Computed values

## NiPtSi (210) [Pnma, No. 62], nonmagnetic calculation
r2SCAN results
surface formation energy: 1.5 J/m2

## BaPd2P2 [P4/mmm], (001) surface
r2SCAN results
surface formation energy: 0.7 J/m2

## LiPaO₃ (101̄1) [R3̄m, No. 166]
r2SCAN+rVV10 results
surface formation energy: 1.1 J/m2

## thorium ditelluride (101) [Pnma, No. 62]
r2SCAN+rVV10 results
remark: perhaps lowered by a distortion
surface formation energy: 0.6 J/m2

## CaLa₄N₄H (310) [I4/m, No. 87]
r2SCAN+rVV10 results
surface formation energy: 0.9 J/m2

## hexagonal lanthanum sesquioxide (011̄1)
r2SCAN results
surface formation energy: 0.8 J/m2

## BaAg2Ge2 [I4/mmm], (101) surface
r2SCAN results
surface formation energy: 0.8 J/m2

## Heusler YPd₂In (111)
PBE results
surface formation energy: 1.2 J/m2

## half-Heusler VRuSb (110) [F4̄3m, No. 216]
r2SCAN+rVV10 results
surface formation energy: 2.1 J/m2

## LaB₂ (112̄1) [P6/mmm, No. 191], alternate slab termination
PBE results
surface formation energy: 1.0 J/m2

## CuNbMoS₄ (101) [Pmm2, No. 25]
r2SCAN results
surface formation energy: 1.3 J/m2

## germanium(II) iodide (101̄0) [R3̄, No. 148]
r2SCAN+D4 results
surface formation energy: 0.1 J/m2